Simulation summary

Task: estimate the r²SCAN+rVV10 with HSE06 band edges result for ruthenium at an interstitial site (Ru_{i}) in Al4Sb3As [No. 215] (chemically ordered alloy) (remark: a lower state may be missing; spin-orbit coupling matters here, and is left out; less sure for a partly filled d or f shell; a charge may not be stable).
Answer: (-1/0) level relative to the valence band maximum 1.40 eV and (-1/0) level's depth below the conduction band minimum 0.03 eV

Q: What does r²SCAN+rVV10 give for the etch step (*Ge)Ge(OH)3 + HF(g) → *GeH + GeF(OH)3(g) (HF breaking the last Ge-Ge back bond; once the site has reacted with 2 H2O) on Ge(111) surface with each topmost Ge atom bonded to one H atom (simulation cell of 1.25 nm²)?
A: The change in the slab's outward dipole per simulation cell on going from the unreacted surface to the saddle point is -0.18 e Å, the TS Hirshfeld charge (reacting F atom) is -0.21 e and the TS Hirshfeld charge (reacting H atom) is 0.01 e.

Q: What does HSE06 on r²SCAN geometries give for an O atom (bonded to 2 In, 1 Ga and 1 Zn; to 1 In, 1 Ga and 1 Zn without the defect; 3.47 Å from the defect) at interstitial H (charge +1; as a hydroxyl; nearest metals In at 2.5 Å, Zn at 2.5 Å, Zn at 2.8 Å, In at 2.9 Å and In at 3.0 Å) in In-Ga-Zn oxide (amorphous, 3:2:1 metal atomic ratio) (remark: such values missed their lab check; a learned potential made the glass)?
A: The ¹⁷O quadrupole coupling C_Q (eQV_zz/h) is 3.27 MHz.

Q: What does HSE06+D3(BJ) give for a near-interfacial O_i defect in the a-HfO2/single-layer WS2 heterostructure (within amorphous HfO2, 3.7 Å off interface 2, attached to 2 Hf in charge state q = 0, to 4 Hf in charge state q = -2) (remark: one site in one model; includes a wider rearrangement of the stack; the defect moves or rebonds away from this site; its depth differs with its charge; this method missed its lab check; includes rebonding)?
A: The 1D configuration coordinate offset ΔQ, charge states 0/-2 is 25.6 amu^½ Å.

Task: estimate the PW6B95-D3(BJ)//ωB97X-D3(BJ) result for the reactant complex of the gas-phase abstraction Al(CH3CH(CH3)O)(CH3)2 + F → Al(CH3CH(CH3)O)(CH2)(CH3) + HF (doublet) (remark: not checked against measurements).
Answer: enthalpy change from the free reactants at 298 K -349.4 kJ mol⁻¹

Q: What does DFT (r2SCAN) give for interstitial F hopping along the (101) twin boundary in C54-type TiSi2 (axes ordered a < b < c) (remark: not checked against measurements; some host atoms leave their sites in the lowest form)?
A: The minimum migration barrier over directions, relative to the bulk value is 0.53 eV and the migration barrier in the easiest direction minus the bulk's, plus the segregation energy is 0.20 eV.

Q: What does r²SCAN+rVV10 give for one HCl molecule in GeS2 glass (solute at rest in its lowest-energy site in one amorphous cell, centred 3.56 Å from the nearest atom of the solute-free host, minimum solute–host separation r(H–S) = 2.33 Å) (remark: a learned potential made the glass; for the intact gas, which may also react with the glass)?
A: The molecular Bader charge is -0.06 e, the molecular bond length d is 1.304 Å, the largest shift in position of a host atom is 0.06 Å and the glass strain energy is 0.01 eV.

Task: estimate the hybrid DFT (HSE06) result for a complex of a substitutional magnesium impurity at the aluminum site and a substitutional magnesium impurity at the aluminum site (Mg_{Al}–Mg_{Al}) in aluminum nitride (AlN) (charge-state-specific ground-state geometry) (remark: not checked against measurements).
Answer: lowest of the three principal elastic dipole components, charge +1, Fermi level pinned to the VBM (positive = lattice dilation) 10.3 eV, intermediate principal component of the defect elastic dipole in charge state +1, Fermi energy at the valence-band maximum, positive for a defect that expands the host 14.7 eV and P_max(q = +1, EF = E_VBM), largest eigenvalue of the elastic dipole tensor (positive = expansion) 19.0 eV